First-principles data

HSE06 predicts that a Hf substitutional on Al paired with an O-site vacancy in alpha-Al2O3 (space group R-3c) (charge -1, spin 1, about C1 symmetry, nucleus: O with 4 Al at 1.82 to 1.97 Å, 3.15 Å from the atom with the most spin) (remark: the ground state is unsure) has a ¹⁷O principal hyperfine coupling constant (smallest in magnitude) of -22.3 MHz, an intermediate-magnitude principal value of the ¹⁷O hyperfine tensor of -22.4 MHz, a largest-magnitude principal value of the ¹⁷O hyperfine tensor of -31.5 MHz and a core correction A_1c to the ¹⁷O Fermi-contact hyperfine coupling of 1.97 MHz.
HSE06 predicts that a Pd substitutional on Hf in monoclinic HfO2 (charge -3, spin 1/2, about C1 symmetry, nucleus: O with 2 Hf at 1.95 to 2.02 Å and 1 Pd at 2.15 Å, 2.15 Å from the atom with the most spin) has a ¹⁷O principal hyperfine coupling constant (smallest in magnitude) of -48.8 MHz, an intermediate-magnitude principal value of the ¹⁷O hyperfine tensor of -49.1 MHz, a largest-magnitude principal value of the ¹⁷O hyperfine tensor of -72.5 MHz and a core correction A_1c to the ¹⁷O Fermi-contact hyperfine coupling of 5.51 MHz.
HSE06 gives a Mg substitutional on Zr paired with a H interstitial defect in monoclinic ZrO2 (charge 0, spin 1/2, about C1 symmetry, nucleus: O with 1 Mg at 2.12 Å and 3 Zr at 2.15 to 2.26 Å, 2.61 Å from the atom with the most spin) (remark: this charge is never the stable one) a ¹⁷O principal hyperfine coupling constant (smallest in magnitude) of 0.10 MHz, an intermediate-magnitude principal value of the ¹⁷O hyperfine tensor of 0.34 MHz, a largest-magnitude principal value of the ¹⁷O hyperfine tensor of -15.4 MHz and a core correction A_1c to the ¹⁷O Fermi-contact hyperfine coupling of 4.17 MHz.
HSE06 predicts that Li on Ga's site next to Zr on Ga's site in beta-Ga2O3 (space group C2/m) (charge +1, spin 1, on the Ga site with 4 O at a mean 1.84 Å and the Ga site with 6 O at a mean 2.00 Å, about C1 symmetry, nucleus: O with 3 Ga at 1.86 to 2.00 Å, 4.95 Å from the atom with the most spin) has a ¹⁷O principal hyperfine coupling constant (smallest in magnitude) of -4.35 MHz, an intermediate-magnitude principal value of the ¹⁷O hyperfine tensor of -4.41 MHz, a largest-magnitude principal value of the ¹⁷O hyperfine tensor of -35.7 MHz and a core correction A_1c to the ¹⁷O Fermi-contact hyperfine coupling of 8.82 MHz.
HSE06 gives a Cr substitutional on Hf in HfZrO4 (space group Pc) (polar orthorhombic phase, Hf and Zr in alternate (001) planes, charge +1, spin 1/2, about C1 symmetry, nucleus: O with 1 Cr at 1.83 Å, 1 Hf at 2.09 Å and 1 Zr at 2.24 Å, 1.83 Å from the atom with the most spin) (remark: may be spin-contaminated) a ¹⁷O principal hyperfine coupling constant (smallest in magnitude) of -6.76 MHz, an intermediate-magnitude principal value of the ¹⁷O hyperfine tensor of 7.35 MHz, a largest-magnitude principal value of the ¹⁷O hyperfine tensor of 12.5 MHz and a core correction A_1c to the ¹⁷O Fermi-contact hyperfine coupling of -1.23 MHz.